Calculated properties

Q: What does LDA give for AgCl (silver chloride) in R3m?
A: The calculated largest E_g near the Fermi energy is 0.848 eV and the calculated highest occupied to lowest unoccupied eigenvalue gap is 0.848 eV.
When AgCl (Fm-3m) is measured, the band gap is 3.2 eV (indirect).

Q: What does HSE give for La2ZnO4 in P-1?
A: The a-axis length is 13.95 Å, the length of lattice vector b is 3.805 Å and the cell length c is 10.07 Å.

Task: estimate the PET-OMAD-S (machine-learned potential) result for the (0 1 0) face of Mg₂GeSiN₄ in Pmn2₁ (t_film = 11.4 Å).
Answer: surface formation energy 1.41 J m⁻²

Task: estimate the r²SCAN result for Cs₂AgAuCl₆ in I4/mmm (remark: doubtful: two programs disagree under PBEsol).
Answer: effective mass of electrons 0.35 m₀

Q: What does LDA give for the (110) surface of Pb5Se4Te in I4/mmm (12.4 Å film)?
A: The IP is 4.76 eV.

Task: estimate the HISS result for Pd4Si in P4/nbm.
Answer: calculated band gap 0.00 eV

Q: What does vdW-DF2 give for the (0 1 0) face of KO₃I in P2₁/m (t_film = 9.6 Å)?
A: The calculated band gap is 3.31 eV.
When bulk KO3I (P1) is measured, the optical gap is 4.02 eV (single crystal, 298 K, optical absorption edge).

Q: What does TASK give for Ge3As2P in C2/m?
A: The direction-averaged hole mass m_h (harmonic mean) is 0.355 m₀.

Q: What does LDA give for the (11-20) face of Cd₃HgTe₄ in P3m1 (t_film = 6.9 Å)?
A: The IP is 5.61 eV.

Q: What does r²SCAN+rVV10 give for the (0 0 1) face of Ir₂CoGe₄ in C2/m (t_film = 11.1 Å)?
A: The density of states N(E) averaged over approximately E_F ± 0.2 eV is 0.470 states/eV per atom.

Task: estimate the r²SCAN result for the (100) surface of Ag2CuSbTe4 in I-42m (6.2 Å film).
Answer: calculated band gap 0.00 eV

Q: What does r²SCAN+rVV10 give for a neutral S vacancy (site 2 of 3) in TiMn₂S₆ in P-3m1 (supercell size: 36 atoms)?
A: The M_tot per cell is 25.96 Bohr magnetons and the maximum site-projected spin moment is 3.547 Bohr magnetons.

Task: estimate the HSE result for neutral H at an interstitial site in MoSn₂ in I4/mcm (Mo-rich environment, 24 atoms per supercell) (remark: doubtful: it includes the strain energy of another functional's geometry).
Answer: defect formation enthalpy ΔH_f 0.51 eV

Task: estimate the SevenNet-0 (machine-learned potential) result for Cu₂SnTeS₂ in Cc.
Answer: E_form -0.26 eV per atom

Q: What does GGA-PBEsol give for a Sb dopant on a S site (5-fold site) in BaLaAgS₃ in Cmcm (1 out of 18)?
A: The M_tot per cell is 1 Bohr magnetons and the maximum site-projected spin moment is 0.290 Bohr magnetons.

Q: What does r²SCAN give for the (1 0 0) face of La₆ZnIn in I4/mmm (t_film = 5.3 Å)?
A: The nearest-neighbor distance averaged over all atoms is 3.256 Å, the distance between the top and bottom atomic planes of the slab is 3.071 Å and the shortest nearest-neighbor distance is 3.219 Å.